HISS+SOC gives the (100) surface of PbClI in P4/nmm (11.8 Å film) a calculated band gap Eg of 2.8 eV.